Ho2Ni2In (Cmmm) by DFT (r2SCAN) → interband ε_2 at 3 eV 11, interband ε_2 at 5 eV 7.0
CuInTeS (I212121, #24) by r2SCAN+rVV10 → electron density-of-states effective mass 0.058 m0, conduction-band effective DOS at 300 K 3.5e+17 per cm³, E_CB2 − E_CB1 1.36 eV, valence-band hole effective mass 0.68 m0, hole density-of-states effective mass 1.0 m0, valence band effective density of states N_v at 300 K 2.6e+19 per cm³
Cs2Au2VTe4 (C222, #21) by r2SCAN+rVV10 → on-site magnetic moment m_V 1.48 μB, on-site magnetic moment m_Te -0.07 μB
antimony trioxide (Sb2O3) (C2/m, #12) by r2SCAN+rVV10 → ΔH_f -1.41 eV/atom [experiment: Sb2O3 (phase not stated): formation enthalpy = -708.8 kJ/mol (298 K)]
BaRhAl4 (Pmma, #51) by DFT (r2SCAN) → real permittivity ε′ at 633 nm 2.9, optical dielectric constant (imaginary part, 633 nm) 16
CuNiCoF6 (C2/c, #15) by hybrid DFT (HSE06) → size of the largest magnetic moment inside any cobalt atomic sphere 2.62 μB, size of the largest magnetic moment inside any nickel atomic sphere 1.75 μB, size of the largest magnetic moment inside any copper atomic sphere 0.83 μB
BaAgF6 (P-1, #2) by DFT (r2SCAN) → electron effective mass m* 9.00 m0
ZrTi2Ni2 (P4/mbm) by DFT (r2SCAN) → PDOS(E_F) of zirconium 4d orbitals per eV per atom of Zr 0.92, PDOS(E_F) of titanium 3d orbitals per eV per atom of Ti 0.99, PDOS(E_F) of nickel 3d orbitals per eV per atom of Ni 0.39
CeTh3S8 (I4/mmm, #139) by hybrid DFT (HSE06) → calculated band gap E_g 1.77 eV
TlMn2Se4 (P2/m, #10) by r2SCAN+rVV10 → calculated band gap E_g 0.00 eV
YAsTe (Pnma, #62) by r2SCAN+rVV10 → average net Bader charge per Y atom 1.79 e, average net Bader charge per As atom -0.66 e, average net Bader charge per Te atom -1.12 e
platinum (Pt) (P63/mmc, #194) by DFT (r2SCAN) → worst-axis ρ_0λ 9.12 ×10⁻¹⁶ Ω m²
Be2SiO4 (R-3) by DFT (r2SCAN) → second-order elastic constant C15 0.0 GPa
Gd2BiO2 (I4/mmm) by DFT (r2SCAN) → max. atomic-sphere spin moment m_s 6.85 μB
La2FeRuAs2O2 (P-4m2) by DFT (r2SCAN) → n(La 5d) per atom summed over filled states 1.4, normalized first moment of the occupied La 5d projected density of states about E_F -4.43 eV, n(La 4f) per atom summed over filled states 0.2, normalized first moment of the occupied La 4f projected density of states about E_F -3.57 eV, n(Fe 3d) per atom summed over filled states 6.7, normalized first moment of the occupied Fe 3d projected density of states about E_F -2.88 eV
La3Pt2Ga4 (C2/m, #12) by DFT (r2SCAN) → cell volume per atom 23.0 Å³ per atom
Zr5Sn (Cmmm, #65) by DFT (r2SCAN) → ⟨ε_2^inter⟩ (800–2500 nm) 49
ZrCoRhAl (F-43m, #216) by r2SCAN+SOC → MAE per unit volume -0.90 MJ/m³, magnetocrystalline anisotropy energy -0.34 meV per magnetic atom
NiZrSnS3 (Cmcm, #63) by r2SCAN+rVV10 → PDOS(E_F) of nickel 3d orbitals per eV per atom of Ni 0.084, PDOS(E_F) of zirconium 4d orbitals per eV per atom of Zr 0.16, PDOS(E_F) of tin 5s orbitals per eV per atom of Sn 0.004, PDOS(E_F) of tin 5p orbitals per eV per atom of Sn 0.007, PDOS(E_F) of sulfur 3p orbitals per eV per atom of S 0.035
ScFeAl4 (Pmma, #51) by DFT (r2SCAN) → average Bader volume of Sc 12.4 Å^3, average Bader volume of Fe 31.5 Å^3, average Bader volume of Al 13.2 Å^3
Na3Li(NO3)4 (R32, #155) by DFT (r2SCAN) → cell volume per atom 12.2 Å³ per atom
C11H10Cl2N2NiO (P-1, #2) by hybrid DFT (HSE06) → calculated band gap E_g 2.58 eV
BaSrSnGe (Amm2, #38) by DFT (r2SCAN) → ΔH_f -0.75 eV/atom
YCuGa (P-6m2, #187) by DFT (r2SCAN) → interband ε_2 at 3 eV 5.4, interband ε_2 at 5 eV 9.9